First-principles data

zinc-blende Ge0.5Si0.5, oxygen interstitial, ordered model, charge q = 0 by PBEsol (remark: from a small supercell, whose images affect the defect strongly) -> shortest O–Si interatomic distance 1.63 Å, shortest O–Ge interatomic distance 1.82 Å, O–Ge distance to the 2nd nearest Ge atom 2.82 Å, O–Si distance to the 2nd nearest Si atom 3.02 Å, separation between oxygen and its 3rd closest neighbouring silicon atom 3.04 Å
β-Si3N4 (space group P6_3/m), oxygen replacing nitrogen, N(2c) site on the C_3 axis, defect charge +1 by r2SCAN -> O–Si interatomic distance (3 closest Si neighbours) 1.80 Å, longitudinal force constant Φ_L(O–Si) for the 3 Si atoms nearest to O 5.0 eV/Å²